First-principles data

ruthenium(112̄2) surface (P6₃/mmc) (16.0 Å slab, relaxed in the 1×1 cell, cut between atomic planes 1.14 Å apart, for the Ru atom 0.99 Å below the outermost atom) was studied in r2SCAN, where its outward displacement from the bulk site equals 0.01 Å, its lateral displacement from the bulk site equals 0.02 Å, its Bader charge equals -0.03 e and its shortest Ru-Ru distance equals 2.61 Å.
The (0001) surface of Zr (P63/mmc) (15.5 Å slab, relaxed in the 1×1 cell, cut between atomic planes 2.58 Å apart, for the Zr atom 2.45 Å below the outermost atom) was studied in r2SCAN (remark: r2SCAN probably overstates the clean faces' magnetism), where its outward displacement from the bulk site equals 0.06 Å, its lateral displacement from the bulk site equals 0.00 Å, its shortest Zr-Zr distance equals 3.081 Å and its atomic magnetic moment equals 0.06 μB.
A kink in the A step (close-packed, with a square microfacet) on the (111) surface of aluminum (Fm3̄m) (unreconstructed, from the vicinal (9 7 13) surface with kinks 7.1 Å apart and terraces 9.5 Å wide, mean over the Al atoms with 9 neighbours within 3.41 Å) was studied in PBEsol, where its outward displacement from the bulk site (normal to the vicinal surface) equals 0.01 Å and its mean change in its bond lengths from the bulk equals -0.4 %.
The step along [010] on the (100) surface of platinum (Fm3̄m) (unreconstructed, one layer high, from the vicinal (501) surface with terraces 9.8 Å wide, for the Pt atom with 11 neighbours within 3.32 Å) was studied in PBEsol, where its outward displacement from the bulk site (normal to the vicinal surface) equals 0.08 Å, its mean change in its bond lengths from the bulk equals -0.1 % and its centre of its occupied d states (relative to the Fermi level) equals -3.18 eV.
Within r2SCAN, the (111) surface of CuPd (Pm-3m) (15.5 Å slab, relaxed in the 1×1 cell, cut between atomic planes 0.86 Å apart, with Cu outermost on one side and Pd on the other, on the side cut with Pd outermost, for the outermost Pd atom) is found to have an outward displacement from the bulk site of -0.13 Å, a lateral displacement from the bulk site of 0.00 Å, a Bader charge of -0.17 e and a shortest Pd-Cu distance of 2.48 Å.
vanadium trialuminide(100) surface (I4/mmm) (D022 structure, 16.8 Å slab, relaxed in the 1×1 cell, cut between atomic planes 1.87 Å apart, with V and Al outermost on both sides, for the Al atom 1.93 Å below the outermost atom) was studied in r2SCAN (remark: r2SCAN probably overstates the clean faces' magnetism), where its outward displacement from the bulk site equals 0.03 Å, its lateral displacement from the bulk site equals 0.02 Å, its Bader charge equals -0.01 e, its shortest Al-Al distance equals 2.66 Å and its atomic magnetic moment equals 0.02 μB.
IrAl₃(0001) surface (P6₃/mmc) (Na3As-type structure, 15.5 Å slab, relaxed in the 1×1 cell, cut between atomic planes 1.24 Å apart, with Al outermost on both sides, for the outermost Al atom) was studied in r2SCAN (remark: r2SCAN probably overstates the clean faces' magnetism; may depend on the slab's thickness), where its outward displacement from the bulk site equals -0.07 Å, its lateral displacement from the bulk site equals 0.00 Å, its Bader charge equals 1.19 e, its shortest Al-Al distance equals 2.548 Å and its atomic magnetic moment equals 0.12 μB.
Within r2SCAN, cadmium sulphide(111) surface (F4̄3m) (20.4 Å slab, relaxed in the 1×1 cell, cut between atomic planes 2.54 Å apart, with Cd outermost on one side and S on the other, on the side cut with S outermost, for the Cd atom 0.75 Å below the outermost atom) (remark: may depend on the slab's thickness) is found to have an outward displacement from the bulk site of 0.06 Å, a lateral displacement from the bulk site of 0.01 Å, a Bader charge of 0.92 e and a shortest Cd-S distance of 2.514 Å.